Compound & Space group & Case & Theory & Remark & Surface energy [J/m2] \\
\hline
CoFe$_{5}$ & P$\bar{3}$m1 & (11$\bar{2}$0)-oriented surface, 4.0 Å slab & vdW-DF2 & doubtful: it includes the strain energy of another functional's geometry & 1.90 \\
InCu$_{3}$Au$_{2}$ & P$\bar{6}$2m & (10$\bar{1}$0)-oriented surface, 17.0 Å slab & HSE03 & doubtful: it includes the strain energy of another functional's geometry & 0.98 \\
SnZrScC & P$\bar{6}$m2 & (11$\bar{2}$0)-oriented surface, 6.7 Å slab & PBEsol & - & 1.93 \\
SrCd2Ge2 & I4/mmm & (100) surface, 8.9 Å film & HSE06 & doubtful: it includes the strain energy of another functional's geometry & 0.68 \\
AgCaAsO$_{4}$ & I$\bar{4}$ & (100)-oriented surface, 5.6 Å slab & PBEsol & - & 0.34 \\
Ta4MoCr & P4/mmm & (110) surface, 4.5 Å film & PBEsol & - & 2.84 \\
Pd$_{3}$Tl$_{2}$Se$_{4}$ & Fmmm & (001)-oriented surface, 12.0 Å slab & r2SCAN & - & 0.11 \\
Ag2Cu7 & P-31m & (11-20) surface, 4.6 Å film & PET-OMat-S (machine-learned potential) & - & 1.28 \\